Calculated properties

SrZn2P4 [I4/mmm, no. 139]
functional: HSE06 hybrid DFT
remark: doubtful: it includes the strain energy of another functional's geometry
ΔE_f: -0.26 eV atom⁻¹